Computed values

DFT (r2SCAN) gives Bi substituting for Ge in GeSi4C4Sn in I-4 (1 in 4) a lattice parameter a of 7.463 Å, a unit-cell edge length c of 4.795 Å, an average distance from the impurity site to the 4 nearest atoms of 2.486 Å and a volume change per atom of 1.752 %.
DFT (r2SCAN) gives Pd2YMg in P4/mmm, No. 123 a lattice parameter a of 3.383 Å, a unit-cell edge length c of 6.531 Å, a density of 7.245 g/cc, an avg. NN distance r_NN of 2.854 Å and a closest atom–atom distance of 2.810 Å.